First-principles data

WC run on lead zirconate titanate 50/50 (No. 99), ε = +1.6% along [100], all other strain components zero finished: theoretical energy gap = 2.2 eV
PBEsol run on Zn4CdAu2Pd (No. 166) finished: theoretical energy gap = 0.0 eV
PBE0@PBE run on In2LaN3 (No. 164) finished: theoretical energy gap = 1.7 eV
PBE+D3(BJ) run on Al4TeSe2S (P3m1), +2.25% shear strain between [1-100] and [11-20] finished: theoretical energy gap = 0.4 eV
WC run on ordered Sn0.875Si0.125C (No. 156) finished: theoretical energy gap = 0.0 eV
r2SCAN run on HgPbSe2 (No. 187) finished: theoretical energy gap = 0.0 eV
HSE06 run on Ga5BN4P2 (No. 156), cell parameters taken from Ga5BN4As2 finished: theoretical energy gap = 0.0 eV
HSE06 run on Ag3LiO2 (No. 224), cell parameters taken from Na3LiO2 finished: theoretical energy gap = 0.0 eV
RPBE run on BiRuSr2O6 (No. 225) (remark: not the ground state; doubtful: so small a gap may close between the k-points) finished: theoretical energy gap = 0.0 eV
r2SCAN run on In4AuCu7 (No. 10) finished: theoretical energy gap = 0.0 eV
PBEsol run on Ga5In5CoLa2 (No. 119), +1% (100) biaxial strain, out-of-plane dimension fixed finished: theoretical energy gap = 0.0 eV
PBE run on Fe2ZrHfSi2 (No. 189), cell parameters taken from HfZrRe2Si2 finished: theoretical energy gap = 0.0 eV
HSE06 run on alpha-quartz silicon(IV) oxide (No. 152), -1.5% (0001) biaxial strain, out-of-plane dimension fixed finished: theoretical energy gap = 7.5 eV [experimental value: unstrained SiO2 (α-quartz, P3121): band gap = 8.9 eV]
BLYP run on Ga2NAs (No. 160) finished: theoretical energy gap = 0.0 eV
r²SCANh run on MgGeSb2 (No. 33), biaxially strained by -0.5% in the (001) plane finished: theoretical energy gap = 1.0 eV
PBE0@PBE run on indium(II) telluride, isolated sheet finished: theoretical energy gap = 2.5 eV